Simulation summary

We ran HSE06 on r2SCAN geometries on an O atom (neighbours In at 2.07 Å (which has 5 O), In at 2.12 Å (6 O), In at 2.23 Å (5 O), In at 2.28 Å (5 O); 2.43 Å from the defect) at an O vacancy (charge +2; the missing O was bonded to 3 In; nearest metals In at 2.1 Å, In at 2.4 Å, In at 2.5 Å, Ga at 3.1 Å and Zn at 3.5 Å) in amorphous In-Ga-Zn oxide (In:Ga:Zn = 5:1:3) (remark: such values missed their lab check; a learned potential made the glass; the sign means little, as η is near 1) and found that its oxygen-17 quadrupolar coupling C_Q is -1.64 MHz and its quadrupole asymmetry parameter η is 0.98. We ran ωB97M-V/C-PCM//B3LYP-D4 with no outer waters on the aqueous equilibrium [Sn(H2O)5]²⁺ + H2PO4⁻ ⇌ [Sn(H2PO4)(H2O)4]⁺ + H2O (ligand, in any protonation state: phosphate) (remark: the same calculation in ωB97M-V/SMD missed its lab check) and found that its log K for binding at 25 °C is 14.5. When Lu-substituted polar orthorhombic ZrO2 with Lu on 6.25% of cation sites and 1.56% of the O sites vacant to compensate it (stress-free, one quasi-random Zr30Lu2O63 cell, uniform polarization reversal through the tetragonal structure) is calculated with r2SCAN+rVV10 (remark: not checked against measurements), the ΔEsw (switching barrier) is 29.9 meV per formula unit, the total energy change on polarization reversal with the dopant configuration frozen is 8.7 meV per formula unit and the spontaneous polarisation along c, taken as half the switched charge is 48.8 μC cm⁻². We ran r2SCAN-D4//ωB97X-D3(BJ) on the splitting of a free ZrF2(OH)2 molecule into neutral ZrF(OH)2 and F fragments (remark: not checked against measurements) and found that its ΔE_diss(0 K) is 6.68 eV. When layered hexagonal (held flat) ZnO with Sr on 16.7% of the cation sites (stress-free, one quasi-random Zn40Sr8O48 cell) is calculated with r2SCAN+rVV10, the effective coordination number around Zn is 4.0, the mean bond length at Zn sites is 2.011 Å, the effective coordination number around Sr is 4.9, the mean bond length at Sr sites is 2.384 Å, the effective coordination number around O is 3.7 and the mean bond length at O sites is 2.029 Å. We ran PBEsol on rescaled r2SCAN geometries on a suspended 0.95 nm diameter [111]-oriented nanowire of cubic aluminium (Al) [Fm-3m, No. 225] (31 atoms per repeat) (remark: this method missed its lab check on elements' work functions) and found that its electron work function is 3.87 eV. When a slab model of the orthorhombic Pca21 HfO2 (011) surface (free-standing, 8 cation layers) (polar axis c, at -3% biaxial strain, with 1 × (OH⁻ added on the positive face and H⁺ added on the negative face) per 35 Å² cell) is calculated with PBEsol on r2SCAN+rVV10 geometries (remark: not checked against measurements; it may have no barrier to the lower form; sensitive to the arrangement of H; only metastable), the difference in vacuum energy level, positively poled face minus negatively poled face is 0.57 eV. We ran HSE06 ΔSCF on r2SCAN+rVV10 geometries on a C atom (in C3H7Cl2Si; bonded to 2 H, C and Si) of the adsorbed product of the step O-H* + Si(nPr)Cl3 → O-Si(nPr)Cl2* + HCl on amorphous SiO2 with 4.1 OH per nm² (coverage 0.69 per nm²) (remark: its lab check passed, but had no case like this; one small patch, and a learned potential made the glass; the surface is metastable, as it has a lower form; the product may have lower forms) and found that its EB(C 1s) (adsorbate-free surface E_vac = 0, calibrated to one experimental line) is 290.14 eV. We ran transition-state theory on r2SCAN+rVV10 on the reaction SiMe3(NMe2) → SiMe3* + NMe2* (SiMe3(NMe2) = (dimethylamino)trimethylsilane) on OH-terminated wurtzite ZnO(0001) with a bridging hydroxyl density of 5.6 nm⁻² (1.08 nm² cell, gas at 10 Pa) (remark: this method missed its lab check on sticking probabilities; includes a rearrangement of the surface; other bonds change too; the polar slab has an unscreened field; the product can fall back, so it assumes a further step that takes 1 s; the saddle may be that of another motion) and found that its log10 of the site-normalised net rate (s⁻¹) at 150 °C, parallel reactions not considered is 0.8, its log10 of the site-normalised net rate (s⁻¹) at 250 °C, parallel reactions not considered is 0.0, its log10 of the site-normalised net rate (s⁻¹) at 350 °C, parallel reactions not considered is -0.9 and its log10 of the site-normalised net rate (s⁻¹) at 450 °C, parallel reactions not considered is -2.8. When a surface Ti atom (bonded to 6 N; 3.5 Å below the surface's top heavy atom; one of 12 alike) of fully NH-covered TiN(111), with NH on the N sites that continue the bulk lattice is calculated with r2SCAN ΔSCF on r2SCAN+rVV10 geometries (remark: its lab check passed, but had no case like this; an idealized termination), the Ti 2p3/2 chemical shift referenced to the substrate's own Ti 2p3/2 line is -0.02 eV, the Ti 2p3/2 initial-state shift vs. the substrate line is -0.01 eV and the final-state (screening) contribution to the Ti 2p3/2 binding energy shift from the substrate line is -0.01 eV. When a Cl atom (in Cl3Ti; bonded to Ti, and to Ru of the surface; one of 2 alike) of reacted TiCl4 (split into Cl3Ti (on O and Ru) and Cl (on Ru)) on (0001) face of ruthenium with 25% of its hcp hollows filled by oxygen in a 2×2 superstructure (coverage 0.99 per nm²) is calculated with r2SCAN+rVV10 (remark: other products may be lower), the d_Cl-Ti is 2.47 Å, the Cl–Ru bond length to the surface is 2.44 Å and the height relative to the topmost heavy atom of the surface before adsorption is 1.2 Å. When isolated Ca atom on a suspended pristine 1T-SnS2 monolayer (at its deepest site) is calculated with r2SCAN+rVV10, the distance from the sheet's mid-plane is 0.46 Å, the net Bader charge of Ca is 1.48 e, the Hirshfeld spin population of Ca, N↑ − N↓ is 0.00 μ_B, the spin moment of the whole cell (N↑ − N↓) is 0 μ_B and the minimum Ca–S separation is 2.68 Å. We ran r2SCAN+rVV10//rev-vdW-DF2 on the reaction Rh(cod)(Cp)* + O* → Rh(cyclo[CH2CH2CHCHCH2CHCHCH])(Cp)* + OH* on Rh(111) precovered with 5.1 O per nm² (1.57 nm² cell, cod: 1,5-cyclooctadiene) (remark: the same calculation in rev-vdW-DF2 missed its lab check on clean surfaces' barriers; the slab's lower magnetic state isn't used) and found that its activation energy relative to the separately adsorbed reactants is 1.56 eV. We ran ωB97M-V/SMD//B3LYP-D4 on the TS3 structure on the In–As cleavage pathway of InCl2(H2O)-AsH2 (a molecular model of InAs) reacting with HF in water (3 further explicit waters, etchant at 1 mol/L, a path on which the metal first binds the new group; at this point: In-As breaks) (remark: the vibrations don't confirm a saddle) and found that its bond order (Wiberg) of the In–As linkage to the departing fragment is 0.10, its IAO net charge q(In) of the central atom is 1.35 e and its q_IAO(leaving As) is 0.15 e. When vacant N site near the junction of Si3N4 with the (111) surface of Si (3.6 Å into the amorphous Si3N4 from interface 2, at a site bonded to 3 Si) is calculated with HSE06 (remark: one site in one model; includes a wider rearrangement of the stack; the carrier is trapped on other atoms nearby; its rebonding leaves an atom further out short of a bond; not converged with the cell's size; this method missed its lab check), the effective correlation energy U for defect charge q = +2 is -0.39 eV, the effective correlation energy U for defect charge q = +1 is 1.76 eV and the effective correlation energy U for defect charge q = 0 is -0.41 eV. When a single Ru adatom on Cu(100) with Ti in a quarter of its top layer is calculated with r2SCAN+rVV10 (remark: not checked against measurements; the adatom is metastable, as it's lower once it enters or rearranges the surface; the program warned about an electronic state; the added element's arrangement is assumed), the adatom migration barrier for hopping in the most favourable direction is 1.211 eV. When rutile-structured TiO2 with 2 aluminum substituted for titanium and 1 missing oxygen atom per 8 formula units (lowest arrangement found, (101) film clamped to the lattice of RuO2, space group P1, the ideal rutile cell's axes) is calculated with LDA (remark: not checked against measurements; undoped rutile TiO2 comes out much too soft; includes local shifts around the defects), the site-averaged Ti polar displacement δa is 0.031 Å, the average polar displacement of Ti along b is 0.028 Å, the polar displacement parallel to c averaged over titanium sites is 0.041 Å and the ionic polarization calculated from formal charges is 10.8 μC cm⁻². We ran HSE06 (relaxed in HSE06) on oxygen vacancy in amorphous In–Ga–Zn–O (In:Ga:Zn = 5:1:6) (162-atom sample no. 7, Fermi level at the conduction band minimum, against ½O2) (remark: a learned potential made the glass; not checked against measurements; corrected for the glass's own relaxation) and found that its formation energy at the most stable site in charge state +2 is 1.45 eV. When atomic Si adsorbed on the Y-terminated (010) facet of YSi (structure type CrB) (ideal cut, lowest-energy termination) is calculated with RPBE (remark: the same calculation in r2SCAN missed its lab check on pure metals' adatoms; this ideal face wouldn't be stable in equilibrium), the activation energy for migration along [001] is 1.28 eV and the Em (⊥ [001]) is 2.26 eV. When a free-standing (011) film of 8 cation layers cut from monoclinic (P21/c) ZrO2 (with 1 × (3 O replaced by 2 N) on each face per 38 Å² cell) is calculated with r2SCAN+rVV10 (remark: not checked against measurements), the relative change in interlayer spacing from the bulk value for cation layers 1 and 2 (layer 1 at the surface, mean of the two faces) is -11.8 %, the relative change in interlayer spacing from the bulk value for cation layers 2 and 3 (layer 1 at the surface, mean of the two faces) is 1.7 %, the relative change in interlayer spacing from the bulk value for cation layers 3 and 4 (layer 1 at the surface, mean of the two faces) is 0.0 % and the relative change in interlayer spacing from the bulk value for cation layers 4 and 5 (layer 1 at the surface, mean of the two faces) is 0.4 %. When the first transition state in the aqueous cleavage of the Sn-O bond of Sn(OH)3-OIn(OH)2(H2O) (a cluster model of an oxide of In, Ga, Zn or Sn, such as IGZO or ITO) by HF with H3O⁺ (3 further explicit waters, etchant at 1 mol/L, its parts already together, a path on which the metal first binds the new group; at this point: Sn-F forms) is calculated with ωB97M-V/SMD//B3LYP-D4, the bond order (Wiberg) of the Sn–O linkage to the departing fragment is 0.45, the IAO net charge q(Sn) of the central atom is 1.97 e, the q_IAO(leaving O) is -0.86 e and the Sn-F WBO (bond being formed) is 0.05. We ran HSE06-D3(BJ)//r2SCAN+rVV10 on the reaction O-H* + MoCl5 → O-MoCl4* + HCl at a full inhibitor layer of ethanol (bound by EtOH + OH* → C2H5O* + H2O; 4.1 per nm²), less one molecule per cell, on a-TiO2 with an OH site density of 4.1 sites/nm² (1.46 nm² cell) (remark: not checked against measurements; from a constrained structure, not a true saddle; one patch of a glass that a learned potential made; the products lie above the transition state) and found that its ETS relative to the separated reactants is -0.53 eV and its transition-state energy difference between the inhibited and uninhibited surfaces (inhibited − uninhibited, each at its best site) is 0.59 eV. We ran scalar-relativistic r2SCAN on an isolated system of one neutral ruthenium atom and one neutral platinum atom (lowest electronic state found, the interaction energy over the bare nuclei's repulsion) (remark: not checked against measurements; lacks spin-orbit coupling, which matters here) and found that its Coulomb screening function at an internuclear distance of 1.1 Å is 0.00336, its Coulomb screening function at an internuclear distance of 1.2 Å is 0.00223, its Coulomb screening function at an internuclear distance of 1.3 Å is 0.00147, its Coulomb screening function at an internuclear distance of 1.4 Å is 0.000948, its Coulomb screening function at an internuclear distance of 1.5 Å is 0.000584 and its Coulomb screening function at an internuclear distance of 1.6 Å is 0.000337. When the gas-phase dissociative ionization e⁻ + ZnMe(OAc) → ZnMe + OAc⁺ (rearranged) + 2 e⁻ is calculated with B2GP-PLYP-D3(BJ)//ωB97X-D3(BJ) (remark: not checked against measurements), the thermodynamic energy threshold E_thr at 0 K is 12.13 eV.